DFT results

formula & space group & case & functional & result \\
\hline
CuGaCl4 & I-4 & -1% biaxial strain in the (001) plane & r2SCAN & lattice constant a 5.405 Å; lattice constant c 10.23 Å; density 3.056 g/cm³; mean distance to the nearest neighbour 2.217 Å; shortest distance from Ga to its first shell of neighbours 2.197 Å; longest distance from Ga to its first shell of neighbours 2.197 Å \\
Zr2FeIn & P4/mmm, No. 123 & - & PBEsol & bulk modulus 114 GPa \\
ordered Cd0.2Zn0.8S0.6Te0.4 & R3m, No. 160 & ε_biax = -1.5% in the (11-20) plane & PBEsol & energy relative to the unstrained cell 3.518 meV/atom; mean in-plane stress, positive in tension -1.575 GPa \\
GaIn4P2As3 & Imm2 & +3% biaxial strain in the (001) plane & SOGGA11 & volume 27.0 Å³/atom \\